Simulation summary

According to r2SCAN meta-GGA, an O atom (neighbours Zn at 1.93 Å (which has 4 O), Zn at 1.93 Å (4 O), Ga at 1.97 Å (5 O), In at 2.34 Å (6 O); 2.74 Å from the defect) at interstitial H (charge 0; as H on metal; nearest metals Zn at 1.8 Å, Zn at 2.3 Å, In at 3.2 Å, Ga at 3.2 Å and In at 3.3 Å) in InGaZnO₄ in the amorphous state (remark: a learned potential made the glass; the structure isn't a minimum in HSE06; this form is never the stable one in HSE06) has a s-projected atomic spin population (PAW sphere) of 0.002 electrons and an atomic p spin population (PAW sphere) of 0.043 electrons.